DFT results

One CH4 molecule in vitreous GeSe2 (energetically preferred site in one glass model, centered 3.27 Å from the nearest atom of the unperturbed network, closest approach H–Se at 2.88 Å) was studied in rev-vdW-DF2 on r2SCAN+rVV10 geometries (remark: not checked against measurements; a learned potential made the glass), where its solution energy (from the free gas, negative if bound) equals -0.21 eV.
One CO2 molecule in vitreous TiSi2O6 (most stable location in one simulation box, center-to-nearest-atom distance in undisturbed glass: 2.92 Å, shortest O···O contact: 2.80 Å) was studied in r2SCAN+rVV10 (remark: not checked against measurements; a learned potential made the glass; for the intact gas, which may also react with the glass), where its solution energy (from the free gas, negative if bound) equals -0.47 eV and its zero-point correction to the solution energy equals 0.03 eV.